DFT results

Within rev-vdW-DF2, LaIrP (I41md) is found to have a lowest zone-centre optic mode frequency (negative when imaginary) of 84.16 cm⁻¹. Ba2HfO4 (No. 139) (-2% uniaxial strain parallel to [001]) was studied in PBEsol, where its lowest zone-centre optic mode frequency (negative when imaginary) equals 90.74 cm⁻¹. BC2N (P2221) (+1% uniaxial strain along [001]) was studied in PBEsol, where its lowest zone-centre optic mode frequency (negative when imaginary) equals 684.8 cm⁻¹ and its ⟨ε_∞⟩ equals 5.682. PbSnO3 (No. 221) (20 GPa) was studied in CHGNet 0.3.0 (machine-learned potential), where its lowest zone-centre optic mode frequency (negative when imaginary) equals 25.38 cm⁻¹.